Ba2SrPt3Sb3 in R32
functional: DFT-PBEsol
mean density of states in a window of roughly ±0.2 eV centred on EF: 0.571 states/eV per atom

AgAl, (11-20) film, about 9 Å thick, with Sn for the outermost Al
functional: DFT-PBE
remark: doubtful
mean density of states in a window of roughly ±0.2 eV centred on EF: 0.409 states/eV per atom

face-centered cubic titanium(110) surface, 8.6 Å thick
functional: DFT-PBEsol
mean density of states in a window of roughly ±0.2 eV centred on EF: 1.514 states/eV per atom

TiNbCu2(100) surface in P2/m, 4.8 Å thick
functional: DFT (LDA)
mean density of states in a window of roughly ±0.2 eV centred on EF: 1.397 states/eV per atom